Compound	Symmetry	Method	Result
V₂Ba₃S₈	No. 166	r²SCAN+rVV10	bulk modulus B 44 GPa
Sc8As4S3	C2/m	DFT-r2SCAN	shear modulus μ 58.8 GPa; Young modulus 144 GPa; Poisson's ratio (μ) 0.23; crystal density 4.15 g/cc; bulk modulus B 88.0 GPa; A_U 0.36